DFT results

formula  case  functional  remark  result
α-quartz SiO$_{2}$(0001) slab terminated with 9.7 fluorine atoms per nm²  etch step (*O)2SiF2 + CH3F(g) → (*O)SiF3 + *OCH3 (CH3F breaking the Si-O back bond), periodic slab with a lateral area of 1.44 nm²  HSE06-D3(BJ)//r2SCAN+rVV10  one edge is a state of the slab's back  calculated electronic band gap of the thin slab prior to the step, with surface states included 7.75 eV; vacuum-aligned HOMO level of the starting slab -10.33 eV; lowest unoccupied orbital energy of the initial slab on the absolute vacuum scale -2.58 eV; calculated energy gap E$_{g}$ of the thin slab with its surface states at the transition state 4.56 eV; calculated band gap of the thin slab with adsorbed products, including surface states 6.83 eV
slab of Si(110) whose top-layer atoms are each capped with one H  etch step (*Si)SiF3 + HF(g) + HF(g) → *SiH + HF(g) + SiF4(g) (HF breaking the last Si-Si back bond, with a second HF as the proton's relay; once the site has reacted with 2 HF), periodic slab with a lateral area of 1.25 nm²  r2SCAN+rVV10  its k-points omit Γ, so the gap may be too wide  calculated electronic band gap of the thin slab prior to the step, with surface states included 2.06 eV